Simulation summary

With r2SCAN meta-GGA, we obtain for the (110) surface of Heusler LiNi2Ge (space group Fm-3m) a work function of 4.1 eV.